Computed values

Hg$_3$S$_2$Se in P6$_3$mc, ε$_{biax}$ = +3% in the (0001) plane, all other strains zero by PBEsol => calculated bandgap energy 0.00 eV
Cr$_4$Mo in R-3m, at the lattice parameters of V$_4$Mo by PBEsol => D(E) averaged from about 0.2 eV below to about 0.2 eV above E$_F$ 0.802 states/eV per atom
LaRuPtSi2 in P4/nmm by r2SCAN+rVV10 => mean atomic volume 17.7 Å³/atom
Nb2ReS8W in Amm2 by r2SCAN+rVV10 => formation energy -1.07 eV/atom
Mg$_3$S$_4$Se$_2$Zn$_3$ in P3m1, +1% [1-100] uniaxial strain by PBEsol => mean atomic volume 22.0 Å³/atom
B$_2$Pt$_2$Y in Fddd by MACE-MPA-0 (machine-learned potential) (remark: doubtful: it relaxed to a cell whose proportions differ from the given one's by over 8%) => min. optical phonon freq. at Γ (imag. as negative) 51.68 1/cm
BCrO$_4$ in I-4 by HSE06 => highest spin moment of any atom 1.052 μB, median optical transition energy 6.994 eV
BiLu$_2$O$_2$ in I4/mmm by WC (remark: doubtful: it includes the strain energy of another functional's geometry) => formation energy -2.68 eV/atom